Simulation summary

Cd6S3SeTe2 in P3m1; r2SCAN+rVV10; energy of formation: -0.67 eV per atom
GaSb3As4 in P-3m1; SevenNet-l3i5 (machine-learned potential) (remark: without LO-TO splitting); top optical phonon: 140 cm⁻¹
BaSb2Al2O7 in R32; GLLB-SC; computed band gap: 5.44 eV
Li2GeSSe2 in Cmc21; r²SCAN (remark: without LO-TO splitting); top optical phonon: 353 cm⁻¹
NaRb2AsBr2Cl4 in I4/mmm; PET-MAD-S 1.6 (machine-learned potential) (remark: without LO-TO splitting); top optical phonon: 273 cm⁻¹
AgSrI2Br in C2; GGA-PBEsol; mean electron mass: 0.25 electron masses
Mo2AsP in Imm2, on the lattice of Ta2AsP; HISS; computed band gap: 0.00 eV
Zr2MoPd in Fm-3m; PET-OMat-S (machine-learned potential) (remark: without LO-TO splitting); top optical phonon: 191 cm⁻¹
ScZnAsO in P4/nmm; r²SCAN (remark: doubtful); lattice thermal conductivity along the c axis at 300 K: 1.822 W/(m K)
Si3Ge2Sn in I-4m2; revM06; computed band gap: 1.90 eV
Mn3Si in Fm-3m, -1.2% uniaxial strain along [001]; MN15-L; net moment: 2.16 μB per atom
ilmenite lithium niobate, +0.5% biaxial strain in the (0001) plane; GGA-PBEsol; static permittivity: 23.0 [experimental value: unstrained LiNbO3 (R3c): static permittivity 28 (single crystal, 298 K, component along modulating field)]
Mg4SiGe3N8 in P1; PET-MAD-S 1.6 (machine-learned potential); bulk modulus: 162 GPa
intermetallic Nb3Ag2 in I4/mmm; HSE; lowest optical phonon at the zone centre (negative if imaginary): 104.6 cm⁻¹
ordered Rb0.5K0.5AuS in Amm2; LDA; volume: 26.0 Å³ per atom
Hf2BSe in R3m, on the lattice of Hf2CSe; TM; density of states within about 0.2 eV of the Fermi level: 0.407 states/eV per atom; mean Fermi velocity: 4.492 10⁵ m/s
In2SbPS6 in Pmn21; GGA-PBEsol; density: 4.175 g/cm³; mean distance to the nearest neighbour: 2.432 Å; lattice constant a: 3.733 Å; lattice constant b: 8.974 Å; lattice constant c: 13.65 Å; mean distance from the P site to its 6 nearest neighbours: 2.672 Å
Mo2SSe2Te in Pm, -2% biaxial strain in the (001) plane; HSE06+D3; computed smallest direct gap: 1.718 eV; energy relative to the unstrained cell: 12.41 meV/atom; mean in-plane stress, positive in tension: -4.825 GPa
zinc cyanamide in R-3m; GGA-PBEsol; static permittivity: 16.4
ordered AlP0.5As0.375Sb0.125 in P3m1; PET-MAD-S 1.6+D3(BJ) (machine-learned potential); shear modulus (Hill average): 40.38 GPa; Young's modulus (Hill average): 102.4 GPa; elastic constant C11: 130.3 GPa; elastic constant C12: 51.19 GPa; elastic constant C13: 35.23 GPa; elastic constant C33: 159.1 GPa
AuCuIn2Te4 (gold copper indium telluride) in I-4; PET-OMAD-S (machine-learned potential); elastic constant C44: 23.05 GPa; Poisson's ratio (Hill average): 0.354; longitudinal speed of sound in a polycrystal: 3.229 km/s; transverse speed of sound in a polycrystal: 1.534 km/s; elastic Debye temperature: 163.1 K
intermetallic RhAuCu4 in F-43m; GGA-PBEsol; density of states within about 0.2 eV of the Fermi level: 0.419 states/eV per atom; shear modulus (Hill average): 65.36 GPa; Young's modulus (Hill average): 175.6 GPa; elastic constant C11: 252.7 GPa; elastic constant C12: 153.3 GPa; elastic constant C44: 78.48 GPa
intermetallic ScCu2Sn3 in P6/mmm; GGA-PBEsol (remark: without LO-TO splitting); top optical phonon: 212 cm⁻¹
Au2In in Fd-3m; MS-PBEl; volume: 19.8 Å³ per atom